Th3Sn (Pm-3m)
functional: r2SCAN
computed E<sub>g</sub>: 0.00 eV

CsCl-type CdLa
functional: r2SCAN
crystallographic density D<sub>x</sub>: 6.88 g/cm³
cohesive energy of the solid: 2.87 eV per atom
DOS(E<sub>F</sub>): 0.99 per eV per atom

ordered NaTa<sub>0.5</sub>Nb<sub>0.5</sub>O<sub>3</sub> (R3, #146)
functional: r2SCAN
V/N: 12.8 Å³ per atom

LiSrGeSe3 (P-31m)
functional: HSEsol
V/N: 25.0 Å³ per atom

cesium aluminum vanadium fluoride (CsAlVF<sub>6</sub>) (F-43m, #216)
functional: r2SCAN
E<sub>f</sub>: -3.32 eV per atom

lithium cadmium oxide (Li<sub>4</sub>CdO<sub>3</sub>) (R-3m, #166)
functional: r2SCAN
V/N: 9.3 Å³ per atom

Li<sub>2</sub>SiTeO<sub>6</sub> (C2, #5)
functional: r2SCAN
E<sub>f</sub>: -2.04 eV per atom

LiMnBi intermetallic (P4/nmm, #129)
functional: r2SCAN+rVV10
net spin moment: 0.00 μB per atom

Th<sub>2</sub>LaO<sub>4</sub>N (R3m, #160)
functional: an optimally tuned hybrid with spin-orbit coupling
computed E<sub>g</sub>: 4.13 eV

Fe<sub>2</sub>SiO<sub>4</sub> (Imm2, #44)
functional: r2SCAN
largest site-resolved magnetic moment: 3.51 μB
magnetization: 1.36 T
absolute spin polarisation at the Fermi level: 100 %
energy of the lowest non-ferromagnetic order relative to the ferromagnetic state: 5.2 meV per magnetic atom
measured: Fe2SiO4 (olivine, Pnma): ordered moment 3.9 μB (for Fe, Fe II site, neutron diffraction)

yttrium vanadium phosphide (YV<sub>4</sub>P<sub>2</sub>) (P4<sub>2</sub>/mnm, #136)
functional: r2SCAN
remark: the magnetic order is undecided
largest site-resolved magnetic moment: 0.32 μB
magnetization: 0.00 T
absolute spin polarisation at the Fermi level: 0.0 %
energy of the lowest non-ferromagnetic order relative to the ferromagnetic state: -0.1 meV per magnetic atom

sodium tungsten technetium oxide (Na<sub>2</sub>WTcO<sub>6</sub>) (P-1, #2)
functional: r2SCAN+U
E<sub>f</sub>: -2.06 eV per atom

sodium europium osmium phosphide (NaEuOs<sub>4</sub>P<sub>4</sub>) (Cmmm, #65)
functional: r2SCAN
crystallographic density D<sub>x</sub>: 10.59 g/cm³
cohesive energy of the solid: 5.53 eV per atom
DOS(E<sub>F</sub>): 0.42 per eV per atom

iron cobalt boride (FeCoB) (Ima2, #46)
functional: r2SCAN
E<sub>f</sub>: -0.23 eV per atom

EuRbAs<sub>2</sub>O<sub>7</sub> (R3m, #160)
functional: PBEsol with Hubbard-I f levels
computed E<sub>g</sub> in the Hubbard-I limit (zero or 4f-level-limited): 3.6 eV

CuReO4 (P63)
functional: r2SCAN
computed E<sub>g</sub>: 1.94 eV

barium manganese ruthenium arsenide (BaMnRuAs<sub>2</sub>) (P4/mmm, #123)
functional: r2SCAN
computed E<sub>g</sub>: 0.00 eV

Ta2AsTe (R-3m)
functional: r2SCAN+rVV10
V/N: 20.8 Å³ per atom

C<sub>2</sub>N<sub>2</sub>S<sub>2</sub> (P2<sub>1</sub>2<sub>1</sub>2, #18)
functional: r2SCAN+D4
computed E<sub>g</sub>: 2.39 eV

MgMnPF (P4/nmm)
functional: r2SCAN
V/N: 18.0 Å³ per atom

Ti<sub>2</sub>ZrN<sub>3</sub>I<sub>3</sub> (Pmmn, #59)
functional: PBE
computed E<sub>g</sub>: 0.33 eV

BeB<sub>6</sub>C (C2/m, #12)
functional: r2SCAN
E<sub>f</sub>: -0.19 eV per atom

half-Heusler NiVSb
functional: r2SCAN+rVV10
V/N: 16.6 Å³ per atom

Mn<sub>2</sub>Ni<sub>4</sub>InSn intermetallic (P4/mmm, #123)
functional: r2SCAN
largest site-resolved magnetic moment: 3.86 μB
magnetization: 0.99 T
absolute spin polarisation at the Fermi level: 37 %
energy of the lowest non-ferromagnetic order relative to the ferromagnetic state: 71 meV per magnetic atom